Calculated properties

* CaBiO(CO3)F (Pcca): r2SCAN meta-GGA electron effective mass m* 0.54 m0